Calculated properties

r2SCAN-L gives SrBiCuS$_2$Te (Cmcm) (remark: doubtful: it includes the strain energy of another functional's geometry) an E$_f$ of -0.9 eV atom⁻¹. r2SCAN gives Zr$_4$NiGa (I422) a unit-cell parameter a of 6.711 Å and a lattice parameter c of 5.144 Å. HSE06 gives a Zr$_4$NiS$_8$(100) slab (C2/m) (8.4 Å film) a theoretical energy gap of 0.0 eV. PET-MAD-S 1.6 (machine-learned potential) gives ordered Hf$_2$Ga$_{0.5}$Al$_{0.5}$N (Amm2) an atomic volume of 16 Å^3/atom. r2SCAN gives a substitutional silicon impurity at the aluminum site (site 2 of 2) in Ga$_2$Al$_2$BAs$_5$ (R3m) (1 in 8) a theoretical widest DOS gap near the Fermi level E$_F$ of 0.561 eV and a theoretical energy gap between occupied and unoccupied states of 0.000 eV. HSEsol gives an InGa$_2$AsSb$_2$(010) slab (Cm) (6.5 Å film) a theoretical direct band gap of 1.111 eV. PET-MAD-S 1.6 (machine-learned potential) gives Sn$_4$Ge$_6$SiC (Cm) an atomic volume of 24 Å^3/atom. MS-PBEl predicts that a neutral magnesium monovacancy (12-fold site) in MgPd$_4$As$_2$ (P1) (28-atom cell, from the pure elements) (remark: doubtful: it includes the strain energy of another functional's geometry) has an energy of formation of 1.8 eV. r2SCAN predicts that a neutral chromium monovacancy in CrRu$_3$ (Imm2) (36-atom cell) has an average outward displacement of the defect's nearest neighbors of -0.002 Å and a displacement d$_{max}$ of the most displaced host atom of 0.036 Å. LDA gives Cd substituting for Al (site 2 of 2) in Ga2Al3N5 (Imm2) (1 in 15) a total magnetic moment per cell of 0.936 Bohr magnetons and a largest on-site spin moment of 0.171 Bohr magnetons. HSE06 predicts that CuPtSb (F-43m) has a theoretical energy gap of 0.0 eV. r2SCAN gives a substitutional lead impurity at the zirconium site in Hf$_2$ZrNbN$_4$ (P$\bar{6}$m2) (1 in 4) an electronic density of states near the Fermi level (within about 0.4 eV) of 0.333 states/eV per atom. r2SCAN predicts that CuCo2As2O8 (P-1) (remark: doubtful) has a reciprocal of the direction-averaged inverse hole effective mass of 6.359 mₑ. HSE06+D3(BJ) gives a neutral indium monovacancy (site 1 of 4) in ordered InSe$_{0.5}$S$_{0.5}$ (Imm2) (32-atom cell, from the pure elements) (remark: doubtful: it includes the strain energy of another functional's geometry) an energy of formation of 3.3 eV. r2SCAN gives Ca2Pt3ZnSi4 (P-4m2) an electronic density of states near the Fermi level (within about 0.4 eV) of 0.359 states/eV per atom. HSE06 predicts that Zr2TiSnO8 (Pmma) has a mass density of 5.507 g/cm^3, a mean nearest-neighbour (NN) spacing of 2.026 Å, a unit-cell parameter a of 6.759 Å, a b lattice parameter of 3.164 Å, a lattice parameter c of 13.45 Å and a mean nearest-neighbour (NN) distance of titanium for a coordination number of 6 of 1.995 Å. PBEsol predicts that Pu4SO3F4 (I-42m) has a frequency of the highest optical mode at Γ in the computed cell of 442.0 cm^-1. SevenNet-0 (machine-learned potential) gives a substitutional gallium impurity in hcp Ti (1 in 36) a substitution energy E$_{sub}$ of -1.5 eV. HSE06 gives a substitutional lead impurity at the antimony site in Zr$_5$RuSb$_3$ (P6$_3$/mcm) (1 in 12) a substitution energy E$_{sub}$ of 0.6 eV. BEEF-vdW gives Na substituting for Hf in HfZr3Bi4 (Pmmn) (1 in 4) (remark: doubtful: it includes the strain energy of another functional's geometry) a substitution energy E$_{sub}$ of 0.8 eV. PBEsol gives a CsMnVCl$_6$(11$\bar{2}$0) slab (P312) (12.6 Å film) an electronic density of states near the Fermi level (within about 0.2 eV) of 0.579 states/eV per atom, a spin polarization P close to the Fermi level of 100 % and a largest on-site spin moment of 4.381 Bohr magnetons. PBEsol gives a neutral oxygen monovacancy (site 2 of 3) in Ta$_2$O$_5$ (Cmmm) (28-atom cell, Ta-rich) an energy of formation of 1.9 eV. r2SCAN gives V2AlGa2 (P1) (remark: doubtful) a mixing enthalpy with respect to C2/m V$_2$Al$_3$ and C2/m V$_2$Ga$_3$ of -10.63 meV atom⁻¹. r2SCAN predicts that a neutral B interstitial in YAlSi (P31m) (27-atom cell, from the pure elements) has an energy of formation of 0.5 eV.